Simulation summary

second transition state in the aqueous cleavage of the Si-O bond of Si-OH at a corner of the cube Si8O12, whose other corners bear H (a cluster model of SiO2) by HF with H3O⁺, 3 further explicit waters, etchant at 1 mol/L, its parts already together, associative path; at this point: H transfer; ωB97M-V/SMD//B3LYP-D4; Wiberg index of the scissile Si–O bond to the leaving group: 0.53; charge of the central Si in Knizia's intrinsic atomic orbital scheme: 1.90 e; leaving-oxygen IAO charge: -0.77 e
TiN(001)/monoclinic HfO2(010)/TiN(001) capacitor with excess oxygen (3.7 atoms/nm²), O atom (bonded to 1 H at 0.97 Å, 1 Ti at 2.05 Å and 1 Hf at 2.06 Å; bonded to the added H; 2.0 Å into the monoclinic HfO2(010) from the electrode's outer plane) at interstitial H (2.2 Å into the monoclinic HfO2(010) from the electrode's outer plane) in a stack; LAK ΔSCF on r²SCAN geometries (remark: atoms' shifts narrowly missed their lab check; one small model of the interface; the oxide's binding energies are probably too high); O 1s CEBE (zero at EF, scale calibrated to one measured line): 532.08 eV
β-Si3N4(0001) terminated with 6.0 OH nm⁻² and 6.0 NH nm⁻², ordered monolayer of the silanetriol C10H7F17O3Si (O-H* + R-Si(OH)3 → O-Si(OH)2R* + H2O, R = 1H,1H,2H,2H-perfluorodecyl), 2 molecules/nm², 1 per cell; rev-vdW-DF2 (remark: this kind of calculation missed its lab check; such changes were mostly too negative; the silanes aren't cross-linked); vacuum level shift ΔE_vac on coating, excluding band bending: -1.11 eV
gas-phase dissociative electron attachment e⁻ + GaMe2(Me-amd) → GaMe(Me-amd) + CH3⁻, Me-amd: N,N'-dimethylacetamidinato; ωB97M-V//ωB97X-D3(BJ) (remark: not checked against measurements); thermodynamic energy threshold E_thr at 0 K: 3.28 eV
amorphous In-Ga-O with In:Ga = 2:1, O atom (bonded to 2 In and 2 Ga at 1.83 to 2.62 Å), pristine structure from quench run 1; r²SCAN with semicore states (remark: such values missed their lab check; a learned potential made the glass); ¹⁷O NMR quadrupolar coupling parameter C_Q: 4.23 MHz
reaction dmbd* + O* → CH3C(CH2)C(CH2)CH2* + OH* on Ru(10-15), dmbd: 2,3-dimethylbutadiene; rev-vdW-DF2 (remark: this method missed its lab check); reaction barrier referenced to the separately adsorbed reactants: 1.76 eV
TiN(111), with a full layer of NH in the places of the next N, reaction N-H* + SiMe3(NMe2) → N-SiMe3* + HNMe2 (SiMe3(NMe2) = (dimethylamino)trimethylsilane), 0.93 nm² cell, gas at 10 Pa; transition-state theory on rev-vdW-DF2//r²SCAN+rVV10 (remark: not checked against measurements); activation energy from the local Arrhenius slope for gaseous product desorption at 250 °C: 0.31 eV; log10 k in s⁻¹ for the product desorption step at 250 °C: 12.9
rutile germanium dioxide (space group P4_2/mnm, no. 136), substitutional Ag impurity at the Ge site (Ag_Ge), ground-state configuration in each charge state; DD-r²SCAN (remark: the supercell may bias an open shell's anisotropy; not checked against measurements); rate of change of formation energy with (001) in-plane biaxial tensile strain at charge 0: -180 meV/%; strain derivative of the defect formation energy under uniaxial tension along [100], charge state 0: -47 meV/%
reaction [Ru(C2HO4)(H2O)5]²⁺ ⇌ [Ru(C2O4)(H2O)4]⁺ + H2O + H⁺ in aqueous solution, ligand, in any protonation state: oxalate; r²SCAN-D4/SMD//B3LYP-D4 with 12 explicit outer waters (remark: the same calculation in ωB97M-V/SMD missed its lab check; the method's mean absolute error on like measurements is 2.6 log units; a structure keeps a stray imaginary mode); −log₁₀ Ka (T = 25 °C): -4.0
Cu(C2F3O2)(H2O)5⁺ (aq), octahedral, doublet, ligand bound by 1 carboxyl O; ligand, in any protonation state: trifluoroacetate; ωB97M-V/SMD//B3LYP-D4 with 12 explicit outer waters; sum of IAO charges on the outer-shell water molecules: 0.38 e
an extra Sb atom in hydrogenated amorphous silicon carbonitride (SiCN:H) with 39% H, charge 0, mean over cells; PBEsol on r²SCAN geometries (remark: not checked against measurements; the glass is a bond-switching model); barrier to diffuse 10 Å from its lowest-energy site: 2.50 eV
gas-phase dissociative ionization e⁻ + B(iPr)Cl2 → B(iPr)Cl⁺ + Cl + 2 e⁻; CCSD(T)//ωB97X-D3(BJ) (remark: not checked against measurements); thermodynamic energy threshold E_thr at 0 K: 11.69 eV